DFT results

- Y4C2Te (R-3m): r²SCAN+rVV10 density of electronic states at ε<sub>F</sub> 0.44 per eV per atom
- In1 La5 Y2 (Fmm2, #42): r2SCAN density of electronic states at ε<sub>F</sub> 1.44 per eV per atom
- Hf3Pt4Si4 (Immm): r2SCAN density of electronic states at ε<sub>F</sub> 0.17 per eV per atom
- Ir1 W1 Zn1 (P4/nmm, #129): r2SCAN density of electronic states at ε<sub>F</sub> 0.31 per eV per atom
- Au3 Ca1 La2 (P4/mmm, #123): r2SCAN density of electronic states at ε<sub>F</sub> 0.69 per eV per atom
- Ag1 Ge3 Y2 (Fmmm, #69): r2SCAN density of electronic states at ε<sub>F</sub> 0.25 per eV per atom
- Sn5 Te7 (P-3m1, #164): r²SCAN+rVV10 density of electronic states at ε<sub>F</sub> 0.48 per eV per atom
- Ir1 Rh1 Zn1 Zr1 (F-43m, #216): r2SCAN density of electronic states at ε<sub>F</sub> 0.12 per eV per atom
- Cu2 Pd1 Sc6 (Immm, #71): r2SCAN density of electronic states at ε<sub>F</sub> 0.86 per eV per atom
- La3CuGa10 (Pmmm): r2SCAN density of electronic states at ε<sub>F</sub> 0.31 per eV per atom
- Ca2 P1 Pd3 (R-3m, #166): r2SCAN density of electronic states at ε<sub>F</sub> 0.44 per eV per atom
- Ni2In-type MnPtGa: r2SCAN density of electronic states at ε<sub>F</sub> 0.30 per eV per atom
- BaTiTe3 (C2221): r²SCAN+rVV10 density of electronic states at ε<sub>F</sub> 0.16 per eV per atom
- Ca1 Ni2 P1 Si1 (P4/nmm, #129): r2SCAN density of electronic states at ε<sub>F</sub> 0.53 per eV per atom
- Ir9 Ta2 Ti1 (P4/mmm, #123): r2SCAN density of electronic states at ε<sub>F</sub> 0.41 per eV per atom
- orthorhombic MnNiGe (Pnma, #62): r2SCAN density of electronic states at ε<sub>F</sub> 0.45 per eV per atom
- Co2 Ta1 Ti3 (P4/mmm, #123): r2SCAN density of electronic states at ε<sub>F</sub> 0.74 per eV per atom
- YIr2B2 (Fddd): r2SCAN density of electronic states at ε<sub>F</sub> 0.42 per eV per atom
- Ga4 In1 La2 Pd3 (P-4m2, #115): r2SCAN density of electronic states at ε<sub>F</sub> 0.51 per eV per atom
- La6 Ni1 Ru2 (C2/m, #12): r2SCAN density of electronic states at ε<sub>F</sub> 0.85 per eV per atom
- HoRhGe2 (Immm): r2SCAN density of electronic states at ε<sub>F</sub> 0.24 per eV per atom
- Ge4 Ni4 Pr3 (Immm, #71): r2SCAN density of electronic states at ε<sub>F</sub> 0.71 per eV per atom
- C2 Cu1 Sn1 Zr4 (P-6m2, #187): r2SCAN density of electronic states at ε<sub>F</sub> 0.77 per eV per atom
- As1 Ba1 Fe1 O1 (P4/nmm, #129): r2SCAN density of electronic states at ε<sub>F</sub> 0.69 per eV per atom
- VPd2Au5 (Pbam): r2SCAN density of electronic states at ε<sub>F</sub> 0.33 per eV per atom
- Co1 Hf1 Ni1 Pt1 (Pmmm, #47): r2SCAN density of electronic states at ε<sub>F</sub> 0.31 per eV per atom
- Cr1 Rh9 Sc2 (P4/mmm, #123): r2SCAN density of electronic states at ε<sub>F</sub> 0.86 per eV per atom
- As2 Ge1 La6 Te3 (C2/m, #12): r²SCAN+rVV10 density of electronic states at ε<sub>F</sub> 0.38 per eV per atom
- Sr2CaRh4Sb3 (P-4m2): r2SCAN density of electronic states at ε<sub>F</sub> 0.65 per eV per atom
- Al1 Ga1 La1 (C2/m, #12): r2SCAN density of electronic states at ε<sub>F</sub> 0.44 per eV per atom
- C1 Ca1 Ni3 Zn1 (P6/mmm, #191): r2SCAN density of electronic states at ε<sub>F</sub> 0.27 per eV per atom
- LaPd4Zn6 (P-6m2): r2SCAN density of electronic states at ε<sub>F</sub> 0.34 per eV per atom